First-principles data

At the PBE level, triclinic ordered Hf₀.₂₅Zr₀.₇₅O₂ [P1] shows a calculated density of 6.723 g/cm3, an average nearest-neighbor distance ⟨dNN⟩ of 2.091 Å, an a-axis length of 5.179 Å, a lattice parameter b of 5.231 Å, a unit cell dimension c of 5.365 Å and an average bond length from Hf to its 7 closest atoms of 2.157 Å.
At the PBEsol level, Ge substituting for Ga in In3GaPSb3 [Pmm2] (1 in 4) shows an a-axis length of 4.428 Å, a lattice parameter b of 4.449 Å, a unit cell dimension c of 12.53 Å, a mean distance between the dopant and its 4 nearest neighbours of 2.706 Å and a volume change per atom of 0.715 %.
According to r²SCAN, a film, in (110) orientation, of CoNiAl₂ (about 10 Å thick) (remark: doubtful) has an electron work function of 4.83 eV.
According to PBE, C_N (next to 1 P) in orthorhombic TiPN₃ [Amm2] (1 in 18) has an a-axis length of 2.842 Å, a lattice parameter b of 5.352 Å, a unit cell dimension c of 8.645 Å, an average distance from the dopant site to its nearest neighbor of 1.709 Å and a volume change per atom of 1.120 %.
According to PBE, the (010) facet of orthorhombic Ta₂O₅ [Cmmm] (13.1 Å film) has a VBM depth below vacuum of 5.60 eV.
At the PBEsol level, the (010) facet of orthorhombic CoNiB₂ [Amm2] (8.6 Å film) shows an average nearest-neighbor distance ⟨dNN⟩ of 1.914 Å, a film thickness measured between the outermost atomic centers of 7.098 Å and a shortest interatomic contact of 1.746 Å.
At the PBE level, monoclinic HfTeS₂ [P2₁/m] shows a density of states within about 0.2 eV of the Fermi energy of 0.067 states/eV per atom.
According to PBEsol, orthorhombic ordered Sn₀.₅Si₀.₅O₂ [C222₁] has a calculated min. direct gap of 2.981 eV.